cyclo[CCH2CH2CHCHCH2CH2CH] adsorbed on Ru(0001) by rev-vdW-DF2 (remark: this method missed its lab check) → formation energy (against CH4(g) and H2(g)) 6.01 eV